Simulation summary

Formula; System; Method; Remark; Change in the ferromagnetic slab's spin moment on coating [μB per molecule]
pristine Ni(111); ordered monolayer of the sulfonic acid C4H10O3S (R-SO3H → RSO3* + ½ H2, R = butyl), 3.85 molecules/nm², 1 per cell; r²SCAN+rVV10 on rev-vdW-DF2 geometries; "not checked against measurements; uncertain by about 0.2 μB"; 0.2